First-principles data

DFT (r2SCAN) predicts that a Ga atom (bonded to 4 O; 2.66 Å from the defect) at an O vacancy holding two H (charge +2; as one H on metal and a hydroxyl; the missing O was bonded to 1 In and 2 Ga; nearest metals Ga at 1.8 Å, Ga at 1.9 Å, In at 2.3 Å, Ga at 3.1 Å and Ga at 3.3 Å) in amorphous ternary oxide containing indium and gallium in a mole ratio of 1 to 5 (remark: not checked against measurements; a learned potential made the glass; without the cell's charged background, about 0.2 eV higher per unit of positive charge; with the core hole its sign may differ) has an initial-state Ga 1s binding-energy shift (relative to its element's mean in the defect-free film) of 0.32 eV and an initial-state Ga 1s binding-energy shift (relative to the same atom without the defect) of 0.09 eV.

DFT (r2SCAN) gives a Ga atom (bonded to 5 O; 3.32 Å from the defect) at an O vacancy (charge +2; the missing O was bonded to 3 Ga; nearest metals Ga at 1.6 Å, Ga at 2.1 Å, Ga at 2.2 Å, Ga at 3.1 Å and Ga at 3.3 Å) in amorphous Ga2O3 (remark: not checked against measurements; a learned potential made the glass; includes a lasting rearrangement of the glass; without the cell's charged background, about 0.2 eV higher per unit of positive charge; with the core hole its sign may differ) an initial-state Ga 1s binding-energy shift (relative to its element's mean in the defect-free film) of -0.29 eV and an initial-state Ga 1s binding-energy shift (relative to the same atom without the defect) of -0.02 eV.

DFT (r2SCAN) predicts that a Ga atom (neighbours O at 1.83, 1.83, 1.84 and 1.85 Å; nearest metal Ga at 3.02 Å) in amorphous Ga-Zn oxide (Ga:Zn = 1:1) (defect-free, quenched sample 5) (remark: not checked against measurements; a learned potential made the glass) has an initial-state Ga 1s binding-energy shift (relative to its element's mean in the defect-free film) of -0.26 eV.

DFT (r2SCAN) predicts that a Ga atom (bonded to 5 O; 3.27 Å from the defect) at an O vacancy holding two H (charge +2; as one H on metal and a hydroxyl; the missing O was bonded to 2 In and 1 Zn; nearest metals In at 1.8 Å, Zn at 2.5 Å, Zn at 2.7 Å, In at 2.8 Å and Zn at 3.2 Å) in amorphous In-Ga-Zn oxide (In:Ga:Zn = 2:1:2) (remark: not checked against measurements; a learned potential made the glass; the structure isn't a minimum in HSE06; includes a lasting rearrangement of the glass; without the cell's charged background, about 0.2 eV higher per unit of positive charge; with the core hole its sign may differ) has an initial-state Ga 1s binding-energy shift (relative to its element's mean in the defect-free film) of 0.16 eV and an initial-state Ga 1s binding-energy shift (relative to the same atom without the defect) of 0.02 eV.

DFT (r2SCAN) predicts that a Ga atom (bonded to 5 O; 3.44 Å from the defect) at an O vacancy (charge 0; the missing O was bonded to 1 In, 1 Ga and 1 Zn; nearest metals In at 2.3 Å, Zn at 2.3 Å, Ga at 2.6 Å, Ga at 2.6 Å and Zn at 3.2 Å) in amorphous indium gallium zinc oxide with an atomic ratio of In:Ga:Zn = 1:4:1 (remark: not checked against measurements; a learned potential made the glass; it may ionize in a larger cell; includes a lasting rearrangement of the glass; with the core hole its sign may differ) has an initial-state Ga 1s binding-energy shift (relative to its element's mean in the defect-free film) of -0.17 eV and an initial-state Ga 1s binding-energy shift (relative to the same atom without the defect) of -0.10 eV.

DFT (r2SCAN) predicts that a Ga atom (bonded to 4 O; to 5 O without the defect; 1.93 Å from the defect) at an O vacancy (charge +2; the missing O was bonded to 3 Ga; nearest metals Ga at 1.8 Å, Ga at 1.9 Å, Ga at 2.6 Å, Ga at 3.2 Å and Ga at 3.3 Å) in amorphous ternary oxide containing gallium and zinc in a mole ratio of 5 to 1 (remark: not checked against measurements; a learned potential made the glass; includes a lasting rearrangement of the glass; without the cell's charged background, about 0.2 eV higher per unit of positive charge; with the core hole its sign may differ) has an initial-state Ga 1s binding-energy shift (relative to its element's mean in the defect-free film) of 0.21 eV and an initial-state Ga 1s binding-energy shift (relative to the same atom without the defect) of 0.18 eV.

DFT (r2SCAN) predicts that a Ga atom (bonded to 4 O; 2.94 Å from the defect) at interstitial H (charge -1; as a hydroxyl; nearest metals Zn at 2.3 Å, Ga at 2.4 Å, Zn at 2.9 Å, Ga at 2.9 Å and Ga at 3.1 Å) in amorphous ternary oxide containing gallium and zinc in a mole ratio of 2 to 1 (remark: not checked against measurements; a learned potential made the glass; metals trap two of the electrons; includes a lasting rearrangement of the glass; without the cell's charged background, about 0.2 eV higher per unit of positive charge; with the core hole its sign may differ) has an initial-state Ga 1s binding-energy shift (relative to its element's mean in the defect-free film) of 0.12 eV and an initial-state Ga 1s binding-energy shift (relative to the same atom without the defect) of -0.07 eV.

DFT (r2SCAN) gives a Ga atom (bonded to 5 O; 3.71 Å from the defect) at an O vacancy holding one H (charge +1; as H on metal; the missing O was bonded to 2 In and 2 Ga; nearest metals Ga at 2.0 Å, In at 2.0 Å, In at 2.2 Å, Ga at 2.5 Å and Ga at 3.7 Å) in amorphous ternary oxide containing indium and gallium in a mole ratio of 2 to 1 (remark: not checked against measurements; a learned potential made the glass; without the cell's charged background, about 0.2 eV higher per unit of positive charge; with the core hole its sign may differ) an initial-state Ga 1s binding-energy shift (relative to its element's mean in the defect-free film) of 0.57 eV and an initial-state Ga 1s binding-energy shift (relative to the same atom without the defect) of 0.09 eV.

DFT (r2SCAN) gives a Ga atom (bonded to 5 O; 3.92 Å from the defect) (the higher in shift of 2 such) at an O vacancy holding one H (charge +1; as H on metal; the missing O was bonded to 3 In and 1 Ga; nearest metals Ga at 1.9 Å, In at 2.1 Å, In at 2.3 Å, In at 2.7 Å and In at 3.6 Å) in amorphous ternary oxide containing indium and gallium in a mole ratio of 1 to 2 (remark: not checked against measurements; a learned potential made the glass; without the cell's charged background, about 0.2 eV higher per unit of positive charge; with the core hole its sign may differ) an initial-state Ga 1s binding-energy shift (relative to its element's mean in the defect-free film) of 0.20 eV and an initial-state Ga 1s binding-energy shift (relative to the same atom without the defect) of 0.09 eV.

DFT (r2SCAN) gives a Ga atom (bonded to 4 O; 3.78 Å from the defect) at an O vacancy (charge +2; the missing O was bonded to 1 In and 2 Ga; nearest metals Ga at 2.3 Å, Ga at 2.4 Å, In at 2.6 Å, Zn at 2.8 Å and Ga at 3.1 Å) in amorphous indium gallium zinc oxide with an atomic ratio of In:Ga:Zn = 2:3:1 (remark: not checked against measurements; a learned potential made the glass; includes a lasting rearrangement of the glass; without the cell's charged background, about 0.2 eV higher per unit of positive charge; with the core hole its sign may differ) an initial-state Ga 1s binding-energy shift (relative to its element's mean in the defect-free film) of -0.08 eV and an initial-state Ga 1s binding-energy shift (relative to the same atom without the defect) of -0.07 eV.

DFT (r2SCAN) gives a Ga atom (neighbours O at 1.80, 1.82 and 1.86 Å; H at 1.69 Å; nearest metal Ga at 3.15 Å; 1.69 Å from the defect) at an O vacancy with one H 3.2 Å away (charge -1; as H on metal; the missing O was bonded to 3 In and 1 Ga; the metals nearest to the vacant site are Zn at 1.4 Å, In at 1.8 Å, In at 2.3 Å, Ga at 3.0 Å and Ga at 3.5 Å) in low-density a-InGaZnO4 model with ρ = 5.53 g·cm⁻³ (remark: not checked against measurements; a learned potential made the glass; metals trap two of the electrons, and in HSE06 such forms are almost never as stable as charge +1; includes a lasting rearrangement of the glass; without the cell's charged background, about 0.2 eV higher per unit of positive charge; with the core hole its sign may differ) an initial-state Ga 1s binding-energy shift (relative to its element's mean in the defect-free film) of 0.26 eV and an initial-state Ga 1s binding-energy shift (relative to the same atom without the defect) of 0.52 eV.

DFT (r2SCAN) predicts that a Ga atom (with a share of the trapped electrons; neighbours O at 1.86, 1.88 and 2.05 Å; nearest metal Zn at 2.41 Å; 2.38 Å from the defect) at an O vacancy holding one H (charge -1; as H on metal; the missing O was bonded to 2 Ga and 2 Zn; nearest metals Zn at 1.3 Å, Ga at 1.9 Å, Ga at 2.4 Å, Zn at 2.5 Å and Zn at 2.9 Å) in amorphous indium gallium zinc oxide with an atomic ratio of In:Ga:Zn = 1:1:4 (remark: not checked against measurements; a learned potential made the glass; metals trap two of the electrons, and in HSE06 such forms are almost never as stable as charge +1; without the cell's charged background, about 0.2 eV higher per unit of positive charge; with the core hole its sign may differ) has an initial-state Ga 1s binding-energy shift (relative to its element's mean in the defect-free film) of 0.03 eV and an initial-state Ga 1s binding-energy shift (relative to the same atom without the defect) of -0.16 eV.

DFT (r2SCAN) predicts that a Ga atom (bonded to 4 O; 3.09 Å from the defect) at interstitial H (charge +1; as a hydroxyl; nearest metals Zn at 2.3 Å, Ga at 2.5 Å, Ga at 2.6 Å, Zn at 2.7 Å and Ga at 3.1 Å) in amorphous indium gallium zinc oxide with an atomic ratio of In:Ga:Zn = 1:3:6 (remark: not checked against measurements; a learned potential made the glass; without the cell's charged background, about 0.2 eV higher per unit of positive charge; with the core hole its sign may differ) has an initial-state Ga 1s binding-energy shift (relative to its element's mean in the defect-free film) of 0.34 eV and an initial-state Ga 1s binding-energy shift (relative to the same atom without the defect) of 0.19 eV.

DFT (r2SCAN) predicts that a Ga atom (neighbours O at 1.85, 1.85, 1.86 and 1.89 Å; nearest metal Ga at 3.21 Å; 2.63 Å from the defect) at interstitial H (charge +1; as a hydroxyl; nearest metals Zn at 2.4 Å, In at 2.5 Å, Zn at 2.5 Å, Ga at 2.6 Å and Zn at 2.7 Å) in amorphous indium gallium zinc oxide with an atomic ratio of In:Ga:Zn = 3:2:1 (remark: not checked against measurements; a learned potential made the glass; without the cell's charged background, about 0.2 eV higher per unit of positive charge; with the core hole its sign may differ) has an initial-state Ga 1s binding-energy shift (relative to its element's mean in the defect-free film) of 0.28 eV and an initial-state Ga 1s binding-energy shift (relative to the same atom without the defect) of 0.36 eV.

DFT (r2SCAN) gives a Ga atom (bonded to 4 O; 3.57 Å from the defect) at an O vacancy with one H 2.9 Å away (charge -1; as H on metal; the missing O was bonded to 2 In, 1 Ga and 1 Zn; the metals nearest to the vacant site are Ga at 1.6 Å, In at 1.9 Å, Zn at 2.3 Å, In at 2.3 Å and Zn at 3.0 Å) in amorphous indium gallium zinc oxide with an atomic ratio of In:Ga:Zn = 2:1:1 (remark: not checked against measurements; a learned potential made the glass; it may ionize in a larger cell; metals trap two of the electrons, and in HSE06 such forms are almost never as stable as charge +1; without the cell's charged background, about 0.2 eV higher per unit of positive charge; with the core hole its sign may differ) an initial-state Ga 1s binding-energy shift (relative to its element's mean in the defect-free film) of 0.05 eV and an initial-state Ga 1s binding-energy shift (relative to the same atom without the defect) of -0.16 eV.

DFT (r2SCAN) predicts that a Ga atom (bonded to 4 O; 2.30 Å from the defect) at interstitial H (charge +1; as a hydroxyl; nearest metals Ga at 2.3 Å, In at 2.5 Å, Ga at 2.8 Å, In at 2.9 Å and Zn at 3.0 Å) in amorphous indium gallium zinc oxide with an atomic ratio of In:Ga:Zn = 5:1:3 (remark: not checked against measurements; a learned potential made the glass; includes a lasting rearrangement of the glass; without the cell's charged background, about 0.2 eV higher per unit of positive charge; with the core hole its sign may differ) has an initial-state Ga 1s binding-energy shift (relative to its element's mean in the defect-free film) of 0.17 eV and an initial-state Ga 1s binding-energy shift (relative to the same atom without the defect) of 0.23 eV.

DFT (r2SCAN) predicts that a Ga atom (bonded to 4 O; 2.96 Å from the defect) at interstitial H (charge -1; as H on metal; nearest metals Zn at 1.6 Å, Ga at 2.6 Å, Zn at 2.7 Å, Zn at 3.0 Å and Ga at 3.0 Å) in amorphous ternary oxide containing gallium and zinc in a mole ratio of 1 to 5 (remark: not checked against measurements; a learned potential made the glass; usually not the lowest form at this charge; includes a lasting rearrangement of the glass; without the cell's charged background, about 0.2 eV higher per unit of positive charge; with the core hole its sign may differ) has an initial-state Ga 1s binding-energy shift (relative to its element's mean in the defect-free film) of 0.16 eV and an initial-state Ga 1s binding-energy shift (relative to the same atom without the defect) of 0.07 eV.